Within hybrid DFT (HSE06), ordered InP0.75As0.25 (P3m1, no. 156) (under uniaxial strain of +0.8% in the [0001] direction) is found to have a lowest q = 0 optical phonon frequency ν_opt (minus sign if imaginary) of 42.17 cm-1. ordered Sc0.5Al0.5N (R-3m, no. 166) (at 7.5 gigapascals) was studied in DFT (PBEsol), where its cell volume per atom equals 9.4 Å³/atom. O8PbSnSrTi2 (Cm, no. 8) was studied in SCAN0, where its calculated Eg^dir equals 4.658 eV. AsIn3S3 (Cm, no. 8) was studied in AM05, where its cell volume per atom equals 28.5 Å³/atom.